Calculated properties

RPA@r2SCAN on r2SCAN+rVV10 geometries gives the nonpolar orthorhombic Pbcn polymorph of HfO<sub>2</sub> (film constrained in plane to the (001) net of the polar phase, biaxially strained by +1%, in its own energetically favored orientation) (remark: not checked against measurements) a relative energy (polar Pca2_1 film = 0) of 98.4 meV per formula unit.